Calculated properties

r2SCAN run on Pd3TlH (Pm-3m) finished: density of states at the Fermi energy = 0.079 per eV per atom
r2SCAN run on trigonal AgCdGaF6 (P-31c) finished: average volume per atom = 14.4 Å^3/atom
r2SCAN run on hexagonal Co5ZnGe3 (P63/mcm) finished: magnitude of e²qQ/h at the Ge site = 27.7 MHz, highest nuclear quadrupole resonance frequency of germanium = 4.60 MHz
r2SCAN+rVV10 run on hexagonal LaPtSb (P63mc) finished: intraband plasma frequency = 1.77 eV, √⟨v_F²⟩ = 3.86 ×10⁵ m/s, ρ0λ product = 68.4 ×10⁻¹⁶ Ω m², ħω_p,min = 1.13 eV, largest principal plasma frequency = 2.02 eV, ρλ product along the best axis = 55.3 ×10⁻¹⁶ Ω m²
r2SCAN run on tetragonal RbCu4S3 (P4/mmm) finished: reflectance trough wavelength = 690 nm, reflectivity at the dip wavelength = 11 %
r2SCAN run on CaY2Au4In (R-3m) finished: N(EF) including spin-orbit coupling = 0.40 per eV per atom
r2SCAN+rVV10 run on C3N (Cmmm) finished: average volume per atom = 12.4 Å^3/atom
r2SCAN run on orthorhombic ZrTi3Ru4 (Pmmm) finished: average partial charge on zirconium by Bader partitioning = 1.54 e, average partial charge on titanium by Bader partitioning = 1.45 e, average partial charge on ruthenium by Bader partitioning = -1.47 e